First-principles data

compound & space group & system & theory & adsorption energy of H on an anion [eV] \\
\hline
copper tungstate & Cmmm & (010) surface, on: anion & r2SCAN+U & -0.20 \\
zeta-vanadium pentoxide & C2/m & (201) surface, on: anion & r2SCAN+rVV10 & -1.07 \\
FeCa$_2$Li$_4$SiO$_8$ & P$\bar{4}$2m & (001) surface, on: anion & r2SCAN+U & -1.87 \\
AlFeSr$_2$O$_5$ & Ima2 & (110) surface, on: anion & r2SCAN+U & -1.94 \\
V$_3$MgSr$_8$O$_{16}$ & C2/m & (001) surface, on: anion & r2SCAN+U & -1.05 \\
VCoO$_4$ & Cmcm & (011) surface, on: anion & r2SCAN+U & -1.93 \\
Ba6Mo5O20(AsO4) & P-1 & (001) surface & r2SCAN & -2.65 \\
V$_3$AlSr$_8$O$_{16}$ & C2/m & (100) surface, on: anion & r2SCAN+U & -0.98 \\
Fe$_5$ZnO$_9$ & P2$_1$/c & (100) surface, on: anion & r2SCAN+U & -2.36 \\
Cs3MoO5 & Ibam & (010) surface, on: anion & r2SCAN+U & -2.58 \\
W$_4$Li$_{15}$O$_{20}$ & P$\bar{1}$ & (010) surface, on: anion & r2SCAN+U & -2.63 \\
Ni$_3$ZnLi$_2$O$_8$ & P2$_1$3 & (100) surface, on: anion & r2SCAN & -2.39 \\
TiV9O25 & P-1 & (001) surface, on: anion & r2SCAN+U & -3.00 \\
CoV(BO3)2 & R-3 & (10-14) surface, on: anion & r2SCAN & -1.21 \\
V$_3$La$_2$Sr$_6$LiO$_{16}$ & C2/m & (001) surface & r2SCAN+U & -1.13 \\
MoO3 & P21212 & (010) surface, on: anion & r2SCAN & -1.06 \\